Simulation summary

LAK on r²SCAN geometries run on carbon-doped InAlP2 (P-4m2) containing 6.8×10²⁰ cm⁻³ of substitutional C_In (6.25% of that sublattice), ordered alloy, periodic array of neutral dopants, at the undoped r2SCAN lattice, site symmetry m, no spin-orbit coupling (remark: not checked against measurements; another form is close in energy, and other methods may prefer it) finished: calculated mean energy of the minority-spin C p level in the gap (above the valence band edge) = 1.65 eV, calculated bottom of the minority-spin C p level in the gap (above the valence band edge) = 1.60 eV, calculated top of the minority-spin C p level in the gap (above the valence band edge) = 1.69 eV, filling of the minority-spin C p level in the gap = 0.0 %, share on C of the minority-spin C p level in the gap = 37 %